Calculated properties

cesium hexachloroselenate (Cs$_{2}$SeCl$_{6}$) in Fm$\bar{3}$m, cubic, neutral Se vacancy, 36-atom cell, from the pure elements | r²SCAN | energy of formation 4.68 eV
orthorhombic perovskite scandium aluminate(100) surface, 10.4 Å film | HSE | electron affinity (EA) 2.60 eV
PtPdTe$_{3}$Se in P3m1, trigonal, 2D slab, 3 layers | DFT-LDA (remark: doubtful) | workfunction 5.35 eV
Hf$_{2}$SnS$_{6}$ in P$\bar{3}$1m, trigonal, 2D slab, 2 layers | r2SCAN+D3(BJ) | m$_{h}$* (harmonic average over directions) 0.330 m_e
La2NiGa6 in Fm-3m, (110) surface, 12.5 Å film | v2-sregTM | density of states N(E) averaged over approximately E$_{F}$ ± 0.2 eV 0.508 states/eV per atom
RbKAgP in Amm2, orthorhombic, Sr atom occupying a Rb lattice site, 1 in 8 | r²SCAN (remark: doubtful) | substitution energy 0.05 eV
TaCo$_{2}$Al$_{5}$(100) surface in I4/mmm, tetragonal, 3.9 Å film | PBEsol+SOC | net spin moment 0.18 μ_B/atom
Cd3Hg2S2Te3 in R3m | PET-OMat-S (machine-learned potential) | shear modulus (VRH average) 13.92 GPa | isotropic Young's modulus in the Voigt–Reuss–Hill (VRH) scheme 37.18 GPa | elastic stiffness constant C$_{11}$ 59.53 GPa | elastic stiffness constant C$_{12}$ 26.75 GPa | elastic stiffness constant C$_{13}$ 24.89 GPa | elastic stiffness constant C$_{33}$ 66.95 GPa